First-principles data

Calculations on gaseous ScCl3(C2H4)⁺ (doublet, rearranged, cation of: trichloro(ethylene)scandium) with ωB97X-D3(BJ) yield a shortest scandium–chlorine distance of 2.225 Å and a shortest scandium–carbon distance of 2.555 Å.

With ωB97X-D3(BJ), we obtain for gaseous ScCl3(NHMe2)⁺ (doublet, in loosely held pieces, cation of: trichloro(dimethylamine)scandium) a shortest scandium–chlorine distance of 2.229 Å and an internuclear separation R(Sc–N) of 4.130 Å.

With ωB97X-D3(BJ), we obtain for gaseous ScCl3(CO)⁻ (doublet, anion of: carbonyltrichloroscandium) a minimum center–ligand bond length r(Sc–Cl) of 2.367 Å, a longest center-to-ligand Sc–Cl distance of 2.380 Å, an internuclear separation R(Sc–C) of 2.185 Å, a smallest C–Sc–Cl bond angle of 103 degrees, a widest angle at scandium between Sc–C and Sc–Cl bonds of 112 degrees and a minimum Cl-Sc-Cl angle of 110 degrees.